With PBEsol on rescaled r²SCAN geometries (VASP), we obtain for As on Ga's site at the antiphase boundary on (110) in GaAs (space group F-43m) (after sliding sideways from the ideal structure, charge 0) (remark: not checked against measurements; the reference site may not be converged) a segregation energy at the site closest to the fault plane (negative = bound) of -0.267 eV.